With r2SCAN+rVV10 shifted to the HSE06 gap, we obtain for ZnBeTe2 (Pna21) a refractive index na at 589 nm of 2.82, an index of refraction for b-polarized light (589 nm) of 2.85 and a refractive index nc at 589 nm of 2.87.

With r2SCAN+rVV10 shifted to the HSE06 gap, we obtain for SrPbSn2Se4 (#10) a refractive index at 589 nm at 54° to the c axis of 4.39, an index of refraction for b-polarized light (589 nm) of 4.43 and an index of refraction at 35° to the a-axis for a wavelength of 589 nm of 4.76.

With r2SCAN+rVV10 shifted to the HSE06 gap, we obtain for LiGaCl4 (#82) a refractive index for 589 nm light polarised normal to the c axis of 1.69 and a refractive index nc at 589 nm of 1.70.

Calculations on Ca2MnN3 (#2) with r2SCAN shifted to the HSE06 gap yield an index of refraction at 13° to the a-axis for a wavelength of 589 nm of 2.69, a refractive index at 589 nm at 42° to the c axis of 3.31 and a refractive index at 589 nm for light polarized at 44° to b of 3.48.

With r2SCAN shifted to the HSE06 gap, we obtain for LiTlPu2S4 (#63) a refractive index na at 589 nm of 2.42, an index of refraction for b-polarized light (589 nm) of 2.39 and a refractive index nc at 589 nm of 2.53.

With r2SCAN shifted to the HSE06 gap, we obtain for NaNiPS4 (I4/mcm) a refractive index for 589 nm light polarised normal to the c axis of 2.06 and a refractive index nc at 589 nm of 2.55.

Calculations on UIBrF (#160) with r2SCAN+rVV10 shifted to the HSE06 gap yield a refractive index for 589 nm light polarised normal to the c axis of 2.19 and a refractive index nc at 589 nm of 2.10.

With r2SCAN shifted to the HSE06 gap, we obtain for MoO3 (#161) a refractive index for 589 nm light polarised normal to the c axis of 2.57 and a refractive index nc at 589 nm of 2.21. Measurements on MoO3 (Pnma) find a refractive index of 2.3.

Calculations on ordered K1.5Li0.5ZnF4 (#164) with r2SCAN shifted to the HSE06 gap yield a refractive index for 589 nm light polarised normal to the c axis of 1.41 and a refractive index nc at 589 nm of 1.44.

Calculations on Cs3Ac3PaS8 (#166) with r2SCAN+rVV10 shifted to the HSE06 gap yield a refractive index for 589 nm light polarised normal to the c axis of 2.12 and a refractive index nc at 589 nm of 2.00.

Calculations on Ra2HfS4 (#139) with r2SCAN+rVV10 shifted to the HSE06 gap yield a refractive index for 589 nm light polarised normal to the c axis of 2.66 and a refractive index nc at 589 nm of 2.60.

With r2SCAN shifted to the HSE06 gap, we obtain for Li2NpO4 (Imma) a refractive index na at 589 nm of 1.81, an index of refraction for b-polarized light (589 nm) of 2.13 and a refractive index nc at 589 nm of 2.08.

Calculations on RbAc2US6 (#146) with r2SCAN+rVV10 shifted to the HSE06 gap yield a refractive index for 589 nm light polarised normal to the c axis of 2.32 and a refractive index nc at 589 nm of 2.30.

Calculations on BaHgSnS4 (Pnn2) with r2SCAN+rVV10 shifted to the HSE06 gap yield a refractive index na at 589 nm of 2.42, an index of refraction for b-polarized light (589 nm) of 2.38 and a refractive index nc at 589 nm of 2.60.

Calculations on Rb3TbY2S6 (#12) with r2SCAN+rVV10 shifted to the HSE06 gap yield a n(589 nm, E ⊥ ab) of 2.17, a refractive index na at 589 nm of 2.27 and an index of refraction for b-polarized light (589 nm) of 2.27.

With r2SCAN+rVV10 shifted to the HSE06 gap, we obtain for K2NpBr4Cl2 (#12) an index of refraction at 27° to the a-axis for a wavelength of 589 nm of 1.78, a n(589 nm, E nearly ⊥ ac) of 1.83 and a refractive index at 589 nm at 11° to the c axis of 1.83.

With r2SCAN+rVV10 shifted to the HSE06 gap, we obtain for Li2CeYTe4 (#10) a refractive index n at 589 nm for polarisation normal to (100) of 2.78, an index of refraction for b-polarized light (589 nm) of 2.92 and a refractive index nc at 589 nm of 2.92.

With r2SCAN+rVV10 shifted to the HSE06 gap, we obtain for SmYS2Cl2 (#25) a refractive index na at 589 nm of 2.17, an index of refraction for b-polarized light (589 nm) of 2.29 and a refractive index nc at 589 nm of 2.07.

With r2SCAN+rVV10 shifted to the HSE06 gap, we obtain for KLaS2 (#194) a refractive index for 589 nm light polarised normal to the c axis of 2.28 and a refractive index nc at 589 nm of 2.15.

With r2SCAN shifted to the HSE06 gap, we obtain for P3Te2O12 (#148) a refractive index for 589 nm light polarised normal to the c axis of 1.89 and a refractive index nc at 589 nm of 1.74.

Calculations on ScSiTe3 (P-31m) with r2SCAN+rVV10 shifted to the HSE06 gap yield a refractive index for 589 nm light polarised normal to the c axis of 3.95 and a refractive index nc at 589 nm of 3.23.

Calculations on FrK2TaPo4 (#121) with r2SCAN shifted to the HSE06 gap with spin–orbit coupling yield a refractive index for 589 nm light polarised normal to the c axis of 2.93 and a refractive index nc at 589 nm of 2.83.

Calculations on CaMgSn2Se4 (#10) with r2SCAN+rVV10 shifted to the HSE06 gap yield a refractive index at 589 nm at 11° to the c axis of 3.65, an index of refraction for b-polarized light (589 nm) of 3.66 and an index of refraction at 30° to the a-axis for a wavelength of 589 nm of 3.79.

Calculations on Sr2Cu2NpSe5 (#12) with r2SCAN+rVV10 shifted to the HSE06 gap yield a refractive index at 589 nm at 13° to the c axis of 2.56, a refractive index at 589 nm for light polarized at 5° to b of 2.77 and an index of refraction at 39° to the a-axis for a wavelength of 589 nm of 2.91.